optB88-vdW//rev-vdW-DF2 gives the surface reaction IrCl_ad → Ir_ad + Cl_ad on N/Ir(111) (N precoverage 3.9 atoms nm⁻²) (slab area 1.03 × 10⁻¹⁴ cm² per cell) (remark: this method puts whole depositions too far uphill) a reaction energy (each species adsorbed separately) of 1.00 eV.
RPBE//r²SCAN+rVV10 predicts that the reaction Hf(NEtMe)4 → Hf(NEtMe)3* + NEtMe* (dissociative adsorption) on bare (101̄0)-oriented wurtzite ZnO substrate (slab model with a 1.34 nm² lateral cell) (remark: r2SCAN+rVV10 missed its lab check on barriers; a higher saddle may lie on the way; a lower path may exist; crowded by its periodic images; other bonds change too; the saddle covers only a later part of the step; the saddle covers only part of the step) has a reverse barrier (from an intermediate) of 0.45 eV.
ωB97M(2) with measured sublimation enthalpies and rev-vdW-DF2's formation energy of the solid predicts that Ti(N(CH₃)₂)4(gas) + 2 SiHCl₃(gas) → TiSi₂(solid) + 4 HCN(gas) + 4 CH₄(gas) + 6 HCl(gas) (remark: the same calculation in ωB97M-V missed its lab check) has a reaction enthalpy at 298 K of 7.51 eV.
r²SCAN+rVV10 gives the band of the antisymmetric Hf-O stretch of OH bonded to two Hf (4 modes per cell) at the reacting site after the step O-H* + MoO2Cl2 → O-MoO2Cl* + HCl on hydroxylated monoclinic HfO2(001), with 7.6 bridging OH per nm² (1.1 nm² cell) (remark: not checked against measurements; the product may have lower forms; less sure, as it couples to atoms that were held) an infrared intensity (per cell, field normal to the surface) of 19 km/mol.
HSE06 on r²SCAN geometries predicts that an O atom (bonded to 2 In and 2 Zn at 1.98 to 2.24 Å) in amorphous In-Zn-O with In:Zn = 1:2 (pristine, quenched model 7) (remark: such values missed their lab check; a learned potential made the glass) has a quadrupole coupling C_Q of ¹⁷O of -3.14 MHz.
RPBE predicts that Mg segregant at the Ti-terminated Ir(111)/TiN(111) coincidence interface (area per solute 1.02 nm², supercell with 16:13 surface cells, rotation angle 13.9°, in-plane strains in TiN of 0.8% and 0.8%) (remark: not checked against measurements; an idealized interface, with no sites tried inside the TiN) has a segregation energy from a substitutional site in bulk Ir (negative if bound) (most stable site) of -0.14 eV.
r²SCAN on HSE06 geometries predicts that the Feᵢ-Au_Si associate in silicon (Si) (charge +1, spin 1, about Cs symmetry, nucleus: Si with 3 Si at 2.34 to 2.35 Å, 1 Au at 2.48 Å and 1 Fe at 2.85 Å, 2.85 Å from the atom with the most spin) (remark: may be spin-contaminated) has a net spin on the atom (in its Voronoi cell) of -0.175 electrons.
RPBE on rescaled r²SCAN geometries (VASP) predicts that interstitial N atom at a coherent twin interface on the (111) plane of gold (Au) (Fm3̄m, no. 225) (relative to the most stable bulk site) (remark: not checked against measurements) has a site energy (1.8 Å from the fault's middle, beside 4 Au) of -0.059 eV.
HSE06 predicts that Pb_Sn in free-standing monolayer 1T-SnSe₂ (remark: the defect holds the carrier little better than the perfect sheet does; such values missed their lab check) has a transition level above valence band (+2/+1) of -0.03 eV, a transition level below conduction band (+2/+1) of 1.56 eV, a transition level relative to the vacuum level (+2/+1) of -6.61 eV, a transition level above valence band (+1/0) of -0.01 eV, a transition level below conduction band (+1/0) of 1.54 eV and a transition level relative to the vacuum level (+1/0) of -6.59 eV.
rev-vdW-DF2 gives a 6-atom Mn cluster on bare GaN(10-10) (lowest form found, unreacted with the surface) (remark: the same calculation in r2SCAN+rVV10 missed its lab check; the intact adatom is only metastable; a larger cell may hold a lower, longer shape; the flat form isn't level) a binding energy per atom against isolated adatoms (positive if bound) of 0.46 eV and an energy to detach one atom as an isolated adatom of 0.30 eV.
r²SCAN+rVV10 predicts that the etch step (*O)3Si(NH2) + HF(g) + NH3(g) → (*O)3SiF + NH3(g) + NH3(g) (HF replacing NH2, with NH3 as the proton's relay) on α-cristobalite SiO₂(101) with 4.9 × 10¹⁴ NH₂ cm⁻² (simulation box with 1.63 nm² in-plane area) (remark: the surface is metastable, as it has a lower form) has a length of the new Si-F bond in the product of 1.58 Å.
r²SCAN with HSE06 band edges predicts that a Nb_Zn center in MgZn₇Se₈ (F4̄3m, no. 216) (ordered-alloy cell, site 4b, Se coordination number 4, mean interatomic distance to these Se atoms 2.47 Å) (remark: such peaks were too low in GaN) has an emission peak if radiative (electron capture at charge +2) of 1.69 eV.
PBE0-D3(BJ) on r²SCAN+rVV10 geometries predicts that the reaction Al-O + H2O → Al-OH + H-O of one molecule with one Al-O bond in LaAlO₃ with an amorphous structure (for one 1.71 Å Al–O bond chosen for a low-energy transition state, attacked Al bonded to 4 O, leaving O bonded to 1 Al and 2 La at 128° and 130° to that bond) (remark: the same calculation in r2SCAN+rVV10 missed its lab check on reaction energies; a learned potential made the glass; other bonds change too; the search is unsure in glasses with a metal; the attacked bond doesn't fully break; includes a lasting rearrangement of the glass) has a reaction energy (from the free gas and the empty glass, negative if favourable) of -0.84 eV.
r2SCAN gives an In atom (bonded to 5 O; 3.80 Å from the defect) at an O vacancy holding two H (charge 0; as two H on metals; the missing O was bonded to 2 Ga and 1 Zn; nearest metals Ga at 1.6 Å, Ga at 2.1 Å, Zn at 2.1 Å, Ga at 3.2 Å and In at 3.5 Å) in amorphous phase of In-Ga-Zn-O with 10:1:1 cation stoichiometry (remark: such values missed their lab check, which had only other elements; a learned potential made the glass; includes a lasting rearrangement of the glass) a quadrupole coupling C_Q of ¹¹⁵In of 276 MHz and a field-gradient asymmetry η of 0.14.
LAK ΔSCF on r²SCAN geometries predicts that an In atom (with a share of the trapped electrons; neighbours O at 2.08, 2.11, 2.13 and 2.28 Å; nearest metal In at 2.94 Å; 1.83 Å from the defect) at an O vacancy (charge 0; the missing O was bonded to 3 In; nearest metals In at 1.6 Å, In at 1.8 Å, In at 2.3 Å, Ga at 3.6 Å and In at 3.8 Å) in amorphous In-Ga-O with In:Ga = 3:1 (remark: not checked against measurements; a learned potential made the glass) has a core-level In 3d binding-energy shift (relative to its element's mean in the defect-free film) of -0.42 eV.
r²SCAN+rVV10 predicts that a substrate-free film of 7 cation layers cut parallel to (0001) from a wurtzite-type ZnO crystal (P63mc) (2×2 cell, with 2 × (OH⁻ added on the positive face and H⁺ added on the negative face), doped with 1 In for Zn and 1 N for O per 36 Å² cell, dopants in the middle layers) (remark: not checked against measurements) has a mean change on doping in the bond vectors of cation layer 1 (counted from the polarization's positive face) of 0.01 Å, a mean change on doping in the bond vectors of cation layer 2 (counted from the polarization's positive face) of 0.01 Å, a mean change on doping in the bond vectors of cation layer 3 (counted from the polarization's positive face) of 0.05 Å, a mean change on doping in the bond vectors of cation layer 4 (counted from the polarization's positive face) of 0.08 Å, a mean change on doping in the bond vectors of cation layer 5 (counted from the polarization's positive face) of 0.05 Å and a mean change on doping in the bond vectors of cation layer 6 (counted from the polarization's positive face) of 0.02 Å.
r2SCAN predicts that a Zn atom (bonded to 4 O; 2.99 Å from the defect) at an O vacancy holding two H (charge 0; as two H on metals; the missing O was bonded to 2 In and 2 Zn; nearest metals In at 2.1 Å, Zn at 2.3 Å, In at 2.4 Å, Zn at 2.6 Å and Zn at 3.7 Å) in amorphous phase of In-Ga-Zn-O with 5:1:3 cation stoichiometry (remark: such values missed their lab check; a learned potential made the glass) has a quadrupole coupling C_Q of ⁶⁷Zn of -23.6 MHz and a field-gradient asymmetry η of 0.54.
HSE06 at r²SCAN's lattice gives N on C's site next to a vacancy of Si in 3C-SiC (F-43m) (3C polytype, charge -1, C3v symmetry, atom: the defect's N, with 3 Si as neighbours) a single-atom (Einstein) wavenumber (stiffest axis, with all other atoms held) of 755 cm-1.
harmonic transition-state theory on optB88-vdW//rev-vdW-DF2 gives the reaction AlHCl* → AlH* + Cl* on Al/Cu-terminated θ-CuAl2(101) (remark: the same calculation in rev-vdW-DF2 missed its lab check on barriers) a log10 of the forward rate constant in s⁻¹ (200 °C) of 8.1, a log10 of the forward rate constant in s⁻¹ (300 °C) of 8.9, a log10 of the forward rate constant in s⁻¹ (400 °C) of 9.4 and a log10 of the backward rate constant in s⁻¹ (300 °C, per site at unit coverages) of 10.2.
rev-vdW-DF2 predicts that the reaction HCl* → Cl* + H* on Al-terminated γ-TiAl(110) precovered with 11.0 Cl per nm² (1.37 nm² cell) (remark: the layer has a lower arrangement that the search missed; the surface itself rearranges; counts from the reactant's rearranged layer; the top may be too high, as its layer is in a higher form than the reactant's; may include a further rebuilding of the surface; the layer is metastable) has a Cl-H distance in the transition state (breaking bond) of 1.47 Å, a magnitude of the transition state's imaginary frequency (rigid slab) of 557 cm-1, a net Bader charge on the adsorbate in the transition state of -0.34 e and a zero-point correction to the forward barrier of -0.07 eV.
r2SCAN gives an extra Sr atom in amorphous Si2N2O (charge +2, Fermi level at mid-gap, mean over cells' lowest sites) (remark: not checked against measurements; a learned potential made the glass; the guest binds to a flaw of the glass in some cells) a solution energy (against bulk Sr) of -1.65 eV and a solution energy (against a free Sr atom) of -3.48 eV.
B3LYP-D4/C-PCM predicts that the third intermediate in the aqueous cleavage of the Ge-O bond of Ge(OH)F2-OSiH3 (a cluster model of SiGe's oxide) by HCl (3 further explicit waters, etchant at 1 mol/L, its parts already together, associative path; at this point: adduct) has a Ge-O distance (bond to the leaving group) of 2.042 Å, a Ge-Cl distance (new bond) of 2.272 Å and an angle between the new bond and the bond to the leaving group of 90 degrees.
PBEsol on HSE06 geometries predicts that interstitial H (charge +1; at the interface; nearest its centre are H at 0.0 Å, N at 1.0 Å and O at 2.3 Å) in a stack of SiO₂/4H-SiC(112̄0) system with nitrogen incorporation (remark: atoms' shifts narrowly missed their lab check; one small model of the interface) has an initial-state N 1s binding-energy shift caused by the defect (one atom 1.0 Å from the defect's centre) of 2.47 eV, an initial-state O 1s binding-energy shift caused by the defect (one atom 2.3 Å from the defect's centre) of 0.79 eV, an initial-state Si 2p binding-energy shift caused by the defect (mean over 2 atoms 2.4 Å from the defect's centre, the lower in value of 2 sorts there) of 0.87 eV, an initial-state Si 2p binding-energy shift caused by the defect (one atom 2.4 Å from the defect's centre, the higher in value of 2 sorts there) of 1.02 eV, an initial-state O 1s binding-energy shift caused by the defect (one atom 2.8 Å from the defect's centre) of 0.52 eV and an initial-state O 1s binding-energy shift caused by the defect (one atom 2.9 Å from the defect's centre) of 0.54 eV.
CCSD(T)//ωB97X-D3(BJ) predicts that the F⁻ + SnF₃(AsH₃)⁺ ion-pair channel of gas-phase SnF₄(AsH₃) under electron impact (remark: not checked against measurements) has a thermochemical threshold energy at 0 K of 9.05 eV.
r²SCAN with a full core hole gives an O atom (of a hydroxyl; neighbours Zn at 2.02 Å (which has 4 O), Ga at 2.03 Å (5 O), In at 2.30 Å (6 O); H at 0.971 Å; 0.97 Å from the defect) at interstitial H (charge +1; as a hydroxyl; nearest metals Ga at 2.4 Å, In at 2.5 Å, Ga at 2.5 Å, Zn at 2.6 Å and Ga at 2.9 Å) in amorphous phase of In-Ga-Zn-O with 2:2:1 cation stoichiometry (remark: such values missed their lab check; a learned potential made the glass) a shift of the onset of the O K-edge absorption (relative to the same atom without the defect) of 1.37 eV and a shift of the centroid of the O K-edge absorption (relative to the same atom without the defect) of 0.80 eV.
r²SCAN+rVV10 predicts that zinc-blende-type Al₀.₇₅Sc₀.₂₅N alloyed with Mg and Ti at cation fractions of 8.33% and 8.33%, respectively (fully relaxed, single Al₂₈Sc₁₂Ti₄Mg₄N₄₈ SQS) has a mean Bader charge of Al of 2.48 e, a mean Bader charge of Sc of 1.86 e, a mean Bader charge of Mg of 1.69 e, a mean Bader charge of Ti of 2.01 e and a mean Bader charge of N of -2.22 e.
PBEsol ΔSCF on HSE06 geometries predicts that a Si atom (bonded to 4 O at 1.60 to 1.65 Å; 3.1 Å from the defect's centre; 1.7 Å into the amorphous SiO2 from the interface) at interstitial H (charge -1; 1.1 Å into the orthorhombic HfO2 from the interface) in a stack of o-HfO₂(100) on a-SiO₂ (remark: atoms' shifts narrowly missed their lab check; one small model of the interface; the frozen core made Si's shifts 12% too large in test molecules) has a core-level Si 2p binding-energy shift (relative to the mean line inside the amorphous SiO2 without the defect) of -1.05 eV, an initial-state part of the Si 2p shift (relative to the mean line inside the amorphous SiO2 without the defect) of -0.59 eV and a final-state (screening) part of the Si 2p shift (relative to the mean line inside the amorphous SiO2 without the defect) of -0.46 eV.
RPBE on r²SCAN geometries gives Si migration by the vacancy mechanism in ZrC (Fm-3m) (on C's site, paired with a vacancy of C) (remark: not checked against measurements) a solute-vacancy binding energy (positive if they attract) of 0.12 eV.
r2SCAN predicts that polar orthorhombic (Pca21) HfO2 with Ca on 6.25% of the cation sites and compensating vacancies on 3.12% of the O sites (clamped to the polar phase's (111) plane at 0% biaxial strain, in its own lowest orientation, one quasi-random Hf30Ca2O62 cell) (remark: not checked against measurements) has an energy relative to the polar Pca21 film of 0.0 meV per formula unit.
LAK on r²SCAN geometries gives an O atom (bonded to 4 In; 3.50 Å from the defect) at an O vacancy (charge 0; the missing O was bonded to 1 In and 2 Ga; nearest metals Ga at 1.1 Å, Ga at 1.7 Å, In at 2.6 Å, In at 3.0 Å and Zn at 3.3 Å) in amorphous phase of In-Ga-Zn-O with 2:1:1 cation stoichiometry (remark: such values missed their lab check; a learned potential made the glass; the sign means little, as η is near 1) a quadrupole coupling C_Q of ¹⁷O of -1.85 MHz.
optB88-vdW//rev-vdW-DF2 predicts that H–Si bond scission of SiH* to H* + Si* over Rh(100) (remark: not checked against measurements) has a reaction energy (each species adsorbed separately) of -0.19 eV.
B3LYP-D4/C-PCM predicts that the first intermediate in the aqueous cleavage of the Si-Si bond of Si(SiH3)(OH)2-SiH3 (a cluster model of silicon) by F⁻ (1 further explicit water, etchant at 1 mol/L, associative path; at this point: adduct) has a Si-Si distance (bond to the leaving group) of 2.362 Å, a Si-F distance (new bond) of 1.829 Å and an angle between the new bond and the bond to the leaving group of 87 degrees.